Computed values

* ScIn2AlO6 [R3], at 600 K: r2SCAN meta-GGA frequency below which heat is carried (50%) 71 cm-1, frequency below which heat is carried (90%) 141 cm-1
* Cs2HgO2 [I4/mmm], at 300 K: r2SCAN+rVV10 frequency below which heat is carried (50%) 35 cm-1, frequency below which heat is carried (90%) 80 cm-1
* Ag2FeSnS4 [I-42m], at 300 K: r2SCAN meta-GGA frequency below which heat is carried (50%) 31 cm-1, frequency below which heat is carried (90%) 100 cm-1
* Ba7Cr(BO3)6 [P-1], at 300 K: r2SCAN+U frequency below which heat is carried (50%) 42 cm-1, frequency below which heat is carried (90%) 126 cm-1
* SD-Li2PO2N, at 300 K: r2SCAN meta-GGA frequency below which heat is carried (50%) 103 cm-1, frequency below which heat is carried (90%) 267 cm-1
* GeOSe [P21/c], at 300 K: r2SCAN+rVV10 frequency below which heat is carried (50%) 72 cm-1, frequency below which heat is carried (90%) 221 cm-1
* Pt2SnSe6 [C2/m], at 300 K: r2SCAN+rVV10 frequency below which heat is carried (50%) 53 cm-1, frequency below which heat is carried (90%) 109 cm-1
* Zn2Mn3O8 [P6_3mc], at 300 K: r2SCAN+U frequency below which heat is carried (50%) 79 cm-1, frequency below which heat is carried (90%) 242 cm-1
* EuBi2O4Br [P4/mmm], at 300 K: r2SCAN meta-GGA frequency below which heat is carried (50%) 57 cm-1, frequency below which heat is carried (90%) 289 cm-1
* ZnAlAsSe [R3m], at 600 K: r2SCAN meta-GGA frequency below which heat is carried (50%) 56 cm-1, frequency below which heat is carried (90%) 123 cm-1
* Mg30ZnFeO32 [P4/mmm], at 300 K: r2SCAN+U frequency below which heat is carried (50%) 70 cm-1, frequency below which heat is carried (90%) 324 cm-1
* La3O3S [R-3], at 300 K: r2SCAN meta-GGA frequency below which heat is carried (50%) 52 cm-1, frequency below which heat is carried (90%) 103 cm-1
* alpha-cadmium diphosphide, at 600 K: r2SCAN meta-GGA frequency below which heat is carried (50%) 31 cm-1, frequency below which heat is carried (90%) 63 cm-1
* Na2AgP2O7 [C2/c], at 300 K: r2SCAN meta-GGA frequency below which heat is carried (50%) 44 cm-1, frequency below which heat is carried (90%) 182 cm-1
* CaCr2Se4 [P2/m], at 300 K: r2SCAN meta-GGA frequency below which heat is carried (50%) 75 cm-1, frequency below which heat is carried (90%) 158 cm-1
* Ba8Te4Se3S [R-3m], at 300 K: r2SCAN+rVV10 frequency below which heat is carried (50%) 40 cm-1, frequency below which heat is carried (90%) 81 cm-1
* Ba6Mg11F34 [P-1], at 300 K: r2SCAN meta-GGA frequency below which heat is carried (50%) 40 cm-1, frequency below which heat is carried (90%) 205 cm-1
* Al2BiP [I-42d], at 600 K: r2SCAN+rVV10 frequency below which heat is carried (50%) 32 cm-1, frequency below which heat is carried (90%) 67 cm-1
* SrCa4P8 [C2/m], at 600 K: r2SCAN meta-GGA frequency below which heat is carried (50%) 63 cm-1, frequency below which heat is carried (90%) 173 cm-1
* Ge3Si [P-4m2], at 600 K: r2SCAN meta-GGA frequency below which heat is carried (50%) 60 cm-1, frequency below which heat is carried (90%) 126 cm-1
* Ac2O2Se [P-3m1], at 300 K: r2SCAN meta-GGA frequency below which heat is carried (50%) 56 cm-1, frequency below which heat is carried (90%) 107 cm-1
* MnCrGeO6 [P4_2nm], at 600 K: r2SCAN+U frequency below which heat is carried (50%) 114 cm-1, frequency below which heat is carried (90%) 287 cm-1
* hetaerolite (zinc manganese oxide), at 600 K: r2SCAN+U frequency below which heat is carried (50%) 75 cm-1, frequency below which heat is carried (90%) 264 cm-1
* Mg2SnS4 [Pnma], at 300 K: r2SCAN meta-GGA frequency below which heat is carried (50%) 46 cm-1, frequency below which heat is carried (90%) 125 cm-1
* PdIr2F9 [P321], at 300 K: r2SCAN meta-GGA frequency below which heat is carried (50%) 36 cm-1, frequency below which heat is carried (90%) 79 cm-1
* AgFeO4 [P-1], at 300 K: r2SCAN+U frequency below which heat is carried (50%) 55 cm-1, frequency below which heat is carried (90%) 137 cm-1
* BaSiTeO6 [P312], at 600 K: r2SCAN meta-GGA frequency below which heat is carried (50%) 77 cm-1, frequency below which heat is carried (90%) 251 cm-1
* InHfSbO6 [P-31c], at 600 K: r2SCAN meta-GGA frequency below which heat is carried (50%) 59 cm-1, frequency below which heat is carried (90%) 217 cm-1
* Y4TiSi2O9F6 [Cmcm], at 300 K: r2SCAN meta-GGA frequency below which heat is carried (50%) 69 cm-1, frequency below which heat is carried (90%) 188 cm-1
* La3MnGaSe7 [P6_3], at 300 K: r2SCAN+rVV10 frequency below which heat is carried (50%) 29 cm-1, frequency below which heat is carried (90%) 77 cm-1
* Rb2Sn(IO3)6 [R-3], at 300 K: r2SCAN meta-GGA frequency below which heat is carried (50%) 34 cm-1, frequency below which heat is carried (90%) 151 cm-1
* Ba2H3I [P-3m1], at 300 K: r2SCAN meta-GGA frequency below which heat is carried (50%) 51 cm-1, frequency below which heat is carried (90%) 84 cm-1